Computed values

A neutral indium antisite on the gold site (In_Au) (8-fold site) in Ca3Au4Zn2In2 (P-3m1) (33-atom simulation cell) was studied in r2SCAN+SOC, where its DOS near E_F (about ±0.4 eV) equals 0.458 states/eV per atom. The (311) surface of Cu3Au-type CrPt3 (film 5.8 angstroms in thickness) was studied in GGA-PBEsol, where its DOS near E_F (about ±0.2 eV) equals 1.218 states/eV per atom and its spin polarisation near the Fermi level equals 45.95 %. Within r²SCAN, a (110)-oriented film of Sc2PdCu2 (thickness: approx. 12 Å, indexing: ordered cell, substitution: Ni for outermost Cu) is found to have a WF of 3.5 eV. Within HSE12, a neutral germanium antisite on the platinum site (Ge_Pt) in Ca2Pt2Ge (Fdd2) (30-atom simulation cell) is found to have a DOS near E_F (about ±0.4 eV) of 0.265 states/eV per atom. The (100) surface of ordered Hf0.5Zr0.5SnS4 (I-4m2) (film 4.2 angstroms in thickness) was studied in SCAN+rVV10 (remark: doubtful: it includes the strain energy of another functional's geometry), where its surface energy equals 0.4 J/m^2. La5SnTe4 (I4/m) was studied in r²SCAN, where its volume equals 35 Å³/atom. P substituting for C (site 1 of 4) in Hf5ZrC4N2 (P3m1) (1 in 16) was studied in HSE06, where its substitution energy equals 1.7 eV. The (110) surface of RhPdZnGa (F-43m) (film 17.0 angstroms in thickness) was studied in HSE06, where its computed band gap E_g equals 0.0 eV. An antimony-on-zirconium substitution (Sb_Zr) in B1 zirconium(III) nitride (1/16 substitution) was studied in r²SCAN, where its substitution energy equals 7.3 eV. Within HSE03, the (110) surface of rock salt zinc monoxide (Fm-3m) (film 6.0 angstroms in thickness) is found to have an EA of 4.7 eV. In experiments on ZnO (wurtzite, P63mc), the electron affinity is 4.35 eV. ZnIn2GeO6 (R3) was studied in HSE06, where its computed widest gap in the density of states around E_F equals 3.236 eV and its computed E_gap (HOMO-LUMO) equals 3.236 eV. Within r²SCAN, a bromine-on-tellurium substitution (Br_Te) in Ti5Te4 (I4/m) (1/12 substitution) is found to have a DOS near E_F (about ±0.4 eV) of 0.806 states/eV per atom.